First-principles data

Task: estimate the LDA result for I at the S position in antifluorite Rb₂S (#225) (12.5% I substitution).
Answer: calculated largest energy gap near the Fermi level 1.706 eV and calculated HOMO-LUMO gap 0.000 eV

Q: What does vdW-DF2 give for a two-dimensional crystal of HfZrPtS₆?
A: The VBM depth below vacuum is 6.47 eV.